[the study of adsorption in HSE06 (starting from r²SCAN's structures)] Cu2BeSiSe2S2(20-1) slab [C2]: adsorption energy of CO by HSE06 = -0.81 eV
[the study of adsorption in HSE06 (starting from r²SCAN's structures)] CsZr4O3N3 [P21/m], (001) surface: adsorption energy of CO by HSE06 = -0.09 eV
[the study of adsorption in HSE06 (starting from r²SCAN's structures)] LiCuHf2N2Se2(10-1) slab [P2/m], slab: large: adsorption energy of CO by HSE06 = -0.43 eV
[the study of adsorption in HSE06 (starting from r²SCAN's structures)] lithium iridate (Li2IrO3) [P2_1/m], (131) surface plane, slab: large: adsorption energy of CO by HSE06 = -2.40 eV
[the study of adsorption in HSE06 (starting from r²SCAN's structures)] V5Al2C3(0001) slab [R-3m]: adsorption energy of CO by HSE06 = -2.26 eV
[the study of adsorption in HSE06 (starting from r²SCAN's structures)] LiMg4CrF12(310) slab [P2_12_12]: adsorption energy of CO by HSE06 = -0.91 eV
[the study of adsorption in HSE06 (starting from r²SCAN+rVV10's structures)] Na2CuIn3Hf3S12 [P-1], (001) surface, slab: large: adsorption energy of CO by HSE06 = -0.86 eV
[the study of adsorption in HSE06 (starting from r²SCAN's structures)] LiAg3Ti2O6(100) slab [C2/m], slab: large: adsorption energy of CO by HSE06 = -0.34 eV
[the study of adsorption in HSE06 (starting from r²SCAN's structures)] monoclinic magnesium nickel hydride(11-1) slab, slab: large: adsorption energy of CO by HSE06 = -0.37 eV
[the study of adsorption in HSE06 (starting from r²SCAN's structures)] triclinic bismuth niobate(001) slab: adsorption energy of CO by HSE06 = -0.03 eV
[the study of adsorption in HSE06 (starting from r²SCAN+rVV10's structures)] Na2PaI6(110) slab [Pnnm], slab: large: adsorption energy of CO by HSE06 = -0.01 eV
[the study of adsorption in HSE06 (starting from r²SCAN's structures)] lutetium(III) sulfide (Lu2S3) [R-3c], (0001) surface plane: adsorption energy of CO by HSE06 = -0.05 eV
[the study of adsorption in HSE06 (starting from r²SCAN's structures)] K2Sc3Zr6O6N6(001) slab [Cm] (remark: on one of two sides that nearly tie): adsorption energy of CO by HSE06 = -0.12 eV
[the study of adsorption in HSE06 (starting from r²SCAN's structures)] Li2GaRhTi2O8(010) slab [P2_12_12_1]: adsorption energy of CO by HSE06 = -1.64 eV, adsorption energy of NH3 by HSE06 = -1.51 eV, adsorption energy of CO less that of NH3 by HSE06 = -0.14 eV
[the study of adsorption in HSE06 (starting from r²SCAN+rVV10's structures)] Cu2Ga2Te3Se(101) slab [C2], slab: large: adsorption energy of CO by HSE06 = -0.53 eV
[the study of adsorption in HSE06 (starting from r²SCAN+rVV10's structures)] Mg2Sn2AsP3(100) slab [C2]: adsorption energy of CO by HSE06 = -0.31 eV